DFT results

abstraction NbCl₅(g) + H(g) → NbCl₄(g) + HCl(g) by transition-state theory with Eckart tunneling on CCSD(T)//ωB97X-D3(BJ) (remark: not checked against measurements; its basis overbinds saddles with such heavy atoms, so the barrier is probably too low) → log10 of the rate constant in cm³ molecule⁻¹ s⁻¹ (100 °C, high-pressure limit) -12.3, log10 of the rate constant in cm³ molecule⁻¹ s⁻¹ (200 °C, high-pressure limit) -11.8, log10 of the rate constant in cm³ molecule⁻¹ s⁻¹ (300 °C, high-pressure limit) -11.4, log10 of the rate constant in cm³ molecule⁻¹ s⁻¹ (400 °C, high-pressure limit) -11.1
reaction of water with Si(CH₂SiH₃)F₂–CH₂SiH₃ (model compound for SiC or SiCO) that cleaves the Si–C linkage in aqueous solution, adduct-free direct route in pure H₂O, 3 explicit waters in addition to the reactants by LC-ωPBE-D3(BJ)/SMD//B3LYP-D4 (remark: this method missed its lab check) → Gibbs energy of the reactant complex relative to the separated reactants (25 °C) 25.7 kJ/mol, Gibbs energy of the transition state relative to the separated reactants (Si-O forms, Si-C breaks and 4 H transfers, 25 °C) 169.8 kJ/mol, Gibbs energy of the product complex relative to the separated reactants (25 °C) -62.9 kJ/mol
the reaction SiI2CH3* → CH3* + SiI2* on Mo(110) by optB88-vdW//rev-vdW-DF2 (remark: the same calculation in rev-vdW-DF2 missed its lab check; a reactant or product has no intact minimum; further bonds break past the saddle) → activation barrier from the adsorbed reactant 1.04 eV
HCl-mediated Si–N bond cleavage in the Si(NH₂)₂(OH)-NHSiH₃ cluster model of SiN_x in water, microsolvated by 3 additional H2O, c(preassociated etchant) = 1 mol/L, associative path by r2SCAN-D4/SMD//B3LYP-D4 (remark: this method missed its lab check; the change with temperature is unreliable; probably overstates the barrier, as another protonated group would leave first; ωB97M-V's Si-N barriers are far below those from measured etch rates) → log10 of the Eyring rate per bond in s⁻¹ (80 °C, 1 mol/L of preassociated etchant) -3.3
gaseous PdBr2, name: palladium dibromide by r2SCAN-D4//ωB97X-D3(BJ) → electronic energy of the triplet relative to the singlet -0.01 eV
the gas-phase reaction TiMe4 + NH3 → TiMe3(NH2) + CH4 by transition-state theory on PBE0-D3(BJ) (remark: not checked against measurements; the barrier from the reactants' complex may be much higher) → log10 of the rate per molecule in s⁻¹ under 100 Pa of the co-reactant (200 °C) -2.6, log10 of the rate per molecule in s⁻¹ under 100 Pa of the co-reactant (300 °C) -1.6, log10 of the rate per molecule in s⁻¹ under 100 Pa of the co-reactant (400 °C) -0.8
SiH₃N(CH₃)₂* on W(110) by detailed balance with unit sticking on r2SCAN+rVV10//rev-vdW-DF2 (remark: the same calculation in rev-vdW-DF2 missed its lab check on binding energies) → log10 of the desorption rate constant in s⁻¹ (200 °C) -20.7, log10 of the desorption rate constant in s⁻¹ (300 °C) -13.7, log10 of the desorption rate constant in s⁻¹ (400 °C) -8.9
monoclinic Ga₂O₃, Cr on the Ga site, most favourable atomic arrangement for each defect charge by DD-r2SCAN (remark: the supercell may bias an open shell's anisotropy; not checked against measurements) → slope of the formation energy with tensile biaxial strain in the (001) plane (charge +1, Fermi level at the valence band top) 51 meV/%, slope of the formation energy with tensile strain under uniaxial stress along [100] (charge +1, Fermi level at the valence band top) 21 meV/%